- bond scission CH3OH(a) → CH2OH(a) + H(a) on Mo(110) with an ethylbenzene adlayer of 1.7 molecules/nm², 1.75 nm² cell, PhEt: ethylbenzene: harmonic transition-state theory on r2SCAN+rVV10//rev-vdW-DF2 (remark: the same calculation in rev-vdW-DF2 missed its lab check on clean surfaces' barriers; the search may have missed a lower arrangement of the layer) log10 of the forward rate constant in s⁻¹ at 200 °C 6.8, log10 of the forward rate constant in s⁻¹ at 300 °C 7.7, log10 of the forward rate constant in s⁻¹ at 400 °C 8.3, lg(k_rev/s⁻¹) at 300 °C, site-normalised, unit coverages 0.8
- bond scission of adsorbed CH2CHCHC that gives CHCHCHC* and H* on nickel (111): harmonic transition-state theory on rev-vdW-DF2 (remark: this method missed its lab check on barriers) log10 of the forward rate constant in s⁻¹ at 200 °C 7.4, log10 of the forward rate constant in s⁻¹ at 300 °C 8.4, log10 of the forward rate constant in s⁻¹ at 400 °C 9.1, lg(k_rev/s⁻¹) at 300 °C, site-normalised, unit coverages 7.5
- formation of Al(CH3)* and N(CH3)2* from Al(N(CH3)2)(CH3)* on the Al-terminated γ-TiAl(110) slab: harmonic transition-state theory on r2SCAN+rVV10//rev-vdW-DF2 (remark: the same calculation in rev-vdW-DF2 missed its lab check on barriers; the slab's lower magnetic state isn't used) log10 of the forward rate constant in s⁻¹ at 200 °C 4.9, log10 of the forward rate constant in s⁻¹ at 300 °C 6.3, log10 of the forward rate constant in s⁻¹ at 400 °C 7.4, lg(k_rev/s⁻¹) at 300 °C, site-normalised, unit coverages 7.9
- cyclo[C(CH2CH3)(SiH2)CHCHCHCH]* → EtCp* + SiH2* on Ni/Si-terminated NiSi(111): harmonic transition-state theory on rev-vdW-DF2 (remark: this method missed its lab check on barriers; a lower path, on which other bonds change too, may exist) log10 of the forward rate constant in s⁻¹ at 200 °C 4.1, log10 of the forward rate constant in s⁻¹ at 300 °C 6.0, log10 of the forward rate constant in s⁻¹ at 400 °C 7.3, lg(k_rev/s⁻¹) at 300 °C, site-normalised, unit coverages -1.1
- *SiH2Br → *SiH2 + *Br on C54-TiSi2(111) (Si-terminated): harmonic transition-state theory on rev-vdW-DF2 (remark: this method missed its lab check on barriers) log10 of the forward rate constant in s⁻¹ at 200 °C 11.5, log10 of the forward rate constant in s⁻¹ at 300 °C 11.6, log10 of the forward rate constant in s⁻¹ at 400 °C 11.7, lg(k_rev/s⁻¹) at 300 °C, site-normalised, unit coverages 10.6
- the reaction CCO* → CO* + C* on Ru(10-15): harmonic transition-state theory on r2SCAN+rVV10//rev-vdW-DF2 (remark: the same calculation in rev-vdW-DF2 missed its lab check on barriers) log10 of the forward rate constant in s⁻¹ at 200 °C 7.4, log10 of the forward rate constant in s⁻¹ at 300 °C 8.6, log10 of the forward rate constant in s⁻¹ at 400 °C 9.4, lg(k_rev/s⁻¹) at 300 °C, site-normalised, unit coverages 3.3
- formation of Mo(NH)F3* and F* from Mo(NH)F4* on the Mo/N-terminated β-Mo2N(001) slab: harmonic transition-state theory on optB88-vdW//rev-vdW-DF2 (remark: the same calculation in rev-vdW-DF2 missed its lab check on barriers) log10 of the forward rate constant in s⁻¹ at 200 °C 7.1, log10 of the forward rate constant in s⁻¹ at 300 °C 8.2, log10 of the forward rate constant in s⁻¹ at 400 °C 9.0, lg(k_rev/s⁻¹) at 300 °C, site-normalised, unit coverages 4.0
- reaction Al(N(CH3)3)* → Al* + N(CH3)3* on Al-terminated θ-CuAl2(001): harmonic transition-state theory on RPBE//rev-vdW-DF2 log10 of the forward rate constant in s⁻¹ at 200 °C 8.9, log10 of the forward rate constant in s⁻¹ at 300 °C 9.7, log10 of the forward rate constant in s⁻¹ at 400 °C 10.2, lg(k_rev/s⁻¹) at 300 °C, site-normalised, unit coverages 10.9
- the reaction Rh(EtCp)(CO)2* + O* → Rh(cyclo[C(CHCH3)CHCHCHCH])(CO)2* + OH* on Rh(111): harmonic transition-state theory on rev-vdW-DF2 (remark: this method missed its lab check on barriers; the barrier may be too low, as DFT didn't follow the whole path) log10 of the forward rate constant in s⁻¹ at 200 °C, per site at unit coverages 4.5, log10 of the forward rate constant in s⁻¹ at 300 °C, per site at unit coverages 6.0, log10 of the forward rate constant in s⁻¹ at 400 °C, per site at unit coverages 7.1
- CH3CH(ads) → CH3C(ads) + H(ads) on NiAl(110) with mixed Al/Ni termination: harmonic transition-state theory on optB88-vdW//rev-vdW-DF2 (remark: the same calculation in rev-vdW-DF2 missed its lab check on barriers) log10 of the forward rate constant in s⁻¹ at 200 °C 10.0, log10 of the forward rate constant in s⁻¹ at 300 °C 10.6, log10 of the forward rate constant in s⁻¹ at 400 °C 11.1, lg(k_rev/s⁻¹) at 300 °C, site-normalised, unit coverages 6.6
- splitting of an adsorbed C2H4 molecule into 2 CH2 adspecies on Al/Sc-terminated Al3Sc(111): harmonic transition-state theory on rev-vdW-DF2 (remark: this method missed its lab check on barriers) log10 of the forward rate constant in s⁻¹ at 200 °C 0.4, log10 of the forward rate constant in s⁻¹ at 300 °C 2.7, log10 of the forward rate constant in s⁻¹ at 400 °C 4.4, lg(k_rev/s⁻¹) at 300 °C, site-normalised, unit coverages -2.8, base-10 logarithm of the reactive sticking coefficient at 300 °C -5.6
- reaction MoO2Br2* + SiCl3* → MoO2Br* + SiBrCl3* on Si-terminated hexagonal MoSi2(10-11): harmonic transition-state theory on RPBE//rev-vdW-DF2 (remark: the surface itself rearranges; a lower path, on which other bonds change too, may exist; further bonds break past the saddle) log10 of the forward rate constant in s⁻¹ at 200 °C, per site at unit coverages -1.2, log10 of the forward rate constant in s⁻¹ at 300 °C, per site at unit coverages 1.2, log10 of the forward rate constant in s⁻¹ at 400 °C, per site at unit coverages 2.9, lg(k_rev/s⁻¹) at 300 °C, site-normalised, unit coverages 0.6
- bond scission of adsorbed CHCHCHCHC that gives CCHCHCHC* and H* on iridium (211): harmonic transition-state theory on RPBE//rev-vdW-DF2 log10 of the forward rate constant in s⁻¹ at 200 °C 10.7, log10 of the forward rate constant in s⁻¹ at 300 °C 11.3, log10 of the forward rate constant in s⁻¹ at 400 °C 11.7, lg(k_rev/s⁻¹) at 300 °C, site-normalised, unit coverages 9.3
- reaction Ni(acac)2* → Ni(CH3C(O)CHC(CH2)O)(acac)* + H* on Si-terminated NiSi2(111), acac: acetylacetonate: harmonic transition-state theory on rev-vdW-DF2 (remark: this method missed its lab check on barriers; a lower path, on which other bonds change too, may exist; the barrier may be too low, as DFT didn't follow the whole path) log10 of the forward rate constant in s⁻¹ at 200 °C -0.2, log10 of the forward rate constant in s⁻¹ at 300 °C 1.6, log10 of the forward rate constant in s⁻¹ at 400 °C 2.9, lg(k_rev/s⁻¹) at 300 °C, site-normalised, unit coverages -6.8, base-10 logarithm of the reactive sticking coefficient at 300 °C -1.3
- the reaction NH2* + O* → NH* + OH* on Al-terminated Al3Ta(110): harmonic transition-state theory on optB88-vdW//rev-vdW-DF2 (remark: the same calculation in rev-vdW-DF2 missed its lab check on barriers) log10 of the forward rate constant in s⁻¹ at 200 °C, per site at unit coverages 2.5, log10 of the forward rate constant in s⁻¹ at 300 °C, per site at unit coverages 4.3, log10 of the forward rate constant in s⁻¹ at 400 °C, per site at unit coverages 5.5, lg(k_rev/s⁻¹) at 300 °C, site-normalised, unit coverages 7.6
- cyclo[CH2CH2CH2CH2CH]* → cyclo[CH2CH2CH2CHCH]* + H* on N/Ti-terminated TiN(100): harmonic transition-state theory on r2SCAN+rVV10//rev-vdW-DF2 (remark: the same calculation in rev-vdW-DF2 missed its lab check on barriers) log10 of the forward rate constant in s⁻¹ at 200 °C 1.9, log10 of the forward rate constant in s⁻¹ at 300 °C 4.0, log10 of the forward rate constant in s⁻¹ at 400 °C 5.4, lg(k_rev/s⁻¹) at 300 °C, site-normalised, unit coverages 8.1
- Al(C2H5)(CH3)* dissociation to Al(C2H5)* + CH3* on Al3Ti(110)-Al: harmonic transition-state theory on rev-vdW-DF2 (remark: this method missed its lab check on barriers; no saddle, as the path falls straight to the products) log10 of the forward rate constant in s⁻¹ at 200 °C 11.6, log10 of the forward rate constant in s⁻¹ at 300 °C 11.7, log10 of the forward rate constant in s⁻¹ at 400 °C 11.8, lg(k_rev/s⁻¹) at 300 °C, site-normalised, unit coverages 11.6
- reaction Ta(N(CH3)2)2(NH3)* → Ta(N(CH3)2)2* + NH3* on N-terminated ε-TaN(10-11): harmonic transition-state theory on RPBE//rev-vdW-DF2 log10 of the forward rate constant in s⁻¹ at 200 °C 9.6, log10 of the forward rate constant in s⁻¹ at 300 °C 10.5, log10 of the forward rate constant in s⁻¹ at 400 °C 11.1, lg(k_rev/s⁻¹) at 300 °C, site-normalised, unit coverages 0.4